Calculated properties

Compound; Space group; Case; Theory; Remark; Result
(112̄0) ordered Hg₀.₇₅Zn₀.₂₅Se₀.₅Te₀.₅ surface; R3m; 8.8 Å thick film; HISS; -; ionization potential 5.88 eV
SnW₂NbS₈; P3m1; chromium incorporated on the tungsten sublattice (site 2 of 2), 1/6 substitution; rVV10; doubtful: the cells may be in different spin or electronic states, so their differences needn't come from the stated change; "average DOS within approximately ±0.4 eV of the Fermi level 0.263 states/eV per atom; net spin magnetization integrated over the cell 0.901 μ_B"
RuAsSe; P2₁; -; PBEsol; -; effective mass of electrons 0.66 mₑ
GaMnGe; P4/nmm; rhenium incorporated on the germanium sublattice, 1/8 substitution; PBEsol; -; substitutional energy 0.98 eV